Simulation summary

## PbGe4O9 (P-6c2)
DFT (r2SCAN) results
electron effective mass: 0.77 electron masses